Computed values

With DFT (r2SCAN), we obtain for Ga4Co5Fe (P4/mmm) a net magnetization of 0.50 μB per atom.
Calculations on Os2La5O12 (C2/m) with DFT (r2SCAN) yield a bulk modulus B0 of 150 GPa.
With DFT (r2SCAN), we obtain for SnInO2 (R-3m) an rms electron velocity at the Fermi level of 13.10 10⁵ m/s.
Calculations on ZnCu2SiTe2Se2 (C2) with hybrid DFT (HSE06) yield a calculated direct band gap of 1.47 eV and a calculated band-gap energy (incl. SOC) of 1.33 eV.
With Meep, on r2SCAN, we obtain for InCa2N (Cmcm) an ER of the wire-grid polarizer (WGP) at 365 nm of 20.1 dB and a transmission of the wire grid at 365 nm of 64 %.
Calculations on CaGd4O7 (P-1) with Boltzmann equation in r2SCAN (remark: without scattering by spins) yield a maximum-to-minimum directional phonon thermal conductivity ratio at 300 K from the r²SCAN functional of 1.44, a r2SCAN phonon thermal conductivity κph in the direction of poorest heat conduction at 300 K of 2.25 W/m·K and an average lattice thermal conductivity at 300 K from the Boltzmann transport equation with r2SCAN of 2.70 W/m·K.
Calculations on the (100) surface of ordered Ba0.25Sr0.75O (Pm-3m) with DFT (r2SCAN) yield a specific surface energy of 0.49 J m⁻².
With Boltzmann equation in r2SCAN+rVV10, with Cu's mass set to 107.9, we obtain for In2CuAgTe2Se2 (C2) (temperature: 300, mass of: Cu, mass: 107.9) a share of κ_lat due to interband phonon tunnelling at 300 K (r2SCAN, Boltzmann equation, mass substitution on one element) of 4.37 %, a four-phonon contribution to the total scattering rate of heat-carrying phonons at 300 K with one element's mass modified (BTE, r2SCAN) of 25.8 %, a Λ50 at 300 K (phonon BTE, r2SCAN, mass of one element changed) of 97.6 nm, a κL along a at 300 K (BTE, r2SCAN, one element's mass modified) of 2.11 W/m·K, a phonon thermal conductivity along the b axis at T = 300 K from r²SCAN Boltzmann transport calculations with the mass of one atomic species modified of 1.87 W/m·K and a lattice thermal conductivity along the c axis at 300 K (BTE, r2SCAN, one element's mass modified) of 2.31 W/m·K.